Simulation summary

Sc-Ru-Ag compound Sc8RuAg2 in C2/m by r²SCAN => interband part of Im ε(ω) at a photon energy of 3 eV 12, interband part of Im ε(ω) at a photon energy of 5 eV 4.8